Simulation summary

When the O-site F dopant in a-InGaZnO4 (+1 charge state, F as fluoride coordinated to Ga (1.85 Å) and Zn (2.02 Å)) is calculated with r2SCAN (remark: a learned potential made the glass), the highest harmonic wavenumber of the defect's atoms, with the host held is 470 cm-1 and the Bader charge of that F is -0.77 e.
We ran r2SCAN on a substitutional fluorine impurity (F_O) in an amorphous oxide of In and Ga in the atomic ratio 1:5 (+1 charge state, F as fluoride coordinated to Ga (1.82 Å) and In (2.25 Å)) (remark: a learned potential made the glass) and found that its highest harmonic wavenumber of the defect's atoms, with the host held is 514 cm-1 and its Bader charge of that F is -0.77 e.
When a substitutional nitrogen impurity (N_O) in an amorphous oxide of Ga and Zn in the atomic ratio 2:1 (charge -1, as a nitride ion, with N bonded to Ga at 1.82 Å, Ga at 1.82 Å, Zn at 1.92 Å) is calculated with r2SCAN (remark: a learned potential made the glass), the highest harmonic wavenumber of the defect's atoms, with the host held is 811 cm-1 and the Bader charge of that N is -1.60 e.